DFT results

compound	symmetry	method	bulk modulus K [GPa]
Co4CuAl5	P4/mmm	PBEsol	178
Ir2BC3	No. 42	HSE06	347
Co2Fe4Ni3	No. 12	EAM (force field)	144
SmPd3B	No. 221	SevenNet-l3i5 (machine-learned potential)	134